Formula  System  Method  Remark  Result
amorphous ZrO2  reaction Zr-O + NH3 → Zr-NH2 + H-O of one molecule with one Zr-O bond, at one 2.04 Å bond picked as typical, with the attacked Zr bonded to 6 O, and the leaving O to 3 Zr at angles of 106° and 142° to the bond, in the product  r²SCAN+rVV10  a learned potential made the glass; other bonds change too; the molecule splits at another bond first; the attacked bond doesn't fully break  distance of the departing oxygen atom from the attacked zirconium atom 2.26 Å; Zr–N distance (attacked atom to the molecule's N) 2.15 Å; distance between the N of the molecule and the transferred H 3.37 Å; distance d(O–H) between the leaving and transferred atoms 0.97 Å
Zr2Al2O7 (amorphous)  reaction Zr-O + H2O → Zr-OH + H-O of one molecule with one Zr-O bond, activated complex at one 2.18 Å bond selected for a low-lying TS, attacked Zr centre with 6 O ligands, departing O linked to 3 Zr at 104° and 133° to that bond  r²SCAN+rVV10  a learned potential made the glass; other bonds change too; the attacked bond doesn't fully break; a higher saddle may lie on the way  distance of the departing oxygen atom from the attacked zirconium atom 2.30 Å; Zr–O distance (attacked atom to the molecule's O) 2.79 Å; distance between the O of the molecule and the transferred H 1.18 Å; distance d(O–H) between the leaving and transferred atoms 1.19 Å